Computed values

optB88-vdW//rev-vdW-DF2 gives the reaction Ir(acac)3(g) + 9/2 Zn(C2H5)2(g) → Ir(s) + 9/2 Zn(g) + 27/2 C2H4(g) + 6 CO(g) + 6 H2(g) (acac: acetylacetonate) (remark: this method missed its lab check, putting depositions too far uphill) a ΔE$_{rxn}$ (electronic) of 18.43 eV, a reaction free energy ΔG(T = 200 °C, p$_{i}$ = 1 bar for each gas) of -0.26 eV, a reaction free energy ΔG(T = 300 °C, p$_{i}$ = 1 bar for each gas) of -3.66 eV and a reaction free energy ΔG(T = 400 °C, p$_{i}$ = 1 bar for each gas) of -7.03 eV.

RPBE//rev-vdW-DF2 gives the net reaction RuO$_{4}$(gas) + 2 N$_{2}$H$_{4}$(gas) → Ru(solid) + 2 N$_{2}$(gas) + 4 H$_{2}$O(gas) (remark: this method missed its lab check, putting depositions too far uphill) a ΔE$_{rxn}$ (electronic) of -6.79 eV, a reaction free energy ΔG(T = 200 °C, p$_{i}$ = 1 bar for each gas) of -9.16 eV, a reaction free energy ΔG(T = 300 °C, p$_{i}$ = 1 bar for each gas) of -9.61 eV and a reaction free energy ΔG(T = 400 °C, p$_{i}$ = 1 bar for each gas) of -10.06 eV.

optB88-vdW//rev-vdW-DF2 gives the reaction Rh(CH2CHCH2)(CO)2(g) + 1/2 NH3(g) → Rh(s) + 5/6 CH3CHCH2(g) + 1/2 HCN(g) + 2 CO(g) + 1/2 H2(g) (remark: this method missed its lab check, putting depositions too far uphill) a ΔE$_{rxn}$ (electronic) of 1.70 eV, a reaction free energy ΔG(T = 200 °C, p$_{i}$ = 1 bar for each gas) of -0.07 eV, a reaction free energy ΔG(T = 300 °C, p$_{i}$ = 1 bar for each gas) of -0.40 eV and a reaction free energy ΔG(T = 400 °C, p$_{i}$ = 1 bar for each gas) of -0.72 eV.

optB88-vdW//rev-vdW-DF2 gives the reaction MoO2Cl2(g) + H2O(g) → Mo(s) + 3/2 O2(g) + 2 HCl(g) (remark: this method missed its lab check, putting depositions too far uphill) a ΔE$_{rxn}$ (electronic) of 8.00 eV, a reaction free energy ΔG(T = 200 °C, p$_{i}$ = 1 bar for each gas) of 6.90 eV, a reaction free energy ΔG(T = 300 °C, p$_{i}$ = 1 bar for each gas) of 6.72 eV and a reaction free energy ΔG(T = 400 °C, p$_{i}$ = 1 bar for each gas) of 6.53 eV.